unsupported 6-cation-layer HfO₂ (1̄11) slab cleaved from the monoclinic P21/c phase, with 2 H2O taken up on each face, doped with 2 N for O and 1 O vacancy per 44 Å² cell, dopants in the second cation layer; one-shot HSE06 on r2SCAN+rVV10 orbitals and geometries (remark: the same calculation in r2SCAN+rVV10 missed its lab check); dopant segregation energy ΔE_seg from the middle of the film (negative when favoured): -0.022 eV per N